DFT results

compound & space group & functional & ΔH_mix relative to TiSi2 (Cmcm) and TiAl2 (Cmcm) [meV atom⁻¹] \\
\hline
TiAlSi & No. 6 & MACE-MPA-0 (machine-learned potential) & -3.133 \\